DFT results

CdGaSbSe (R3m), (11-20) face, 19.4-Å-thick slab; GGA-PBEsol; ionization potential (IP): 4.89 eV
wolframite-type FeWO4, (0 0 1) face, 9.8-Å-thick slab; r2SCAN+rVV10; ionization potential (IP): 5.64 eV